Simulation summary

C2Cl4N3P (Cmcm), (010) in-plane biaxial strain of +1.5% / HSE06+D3 / calculated band gap 4.96 eV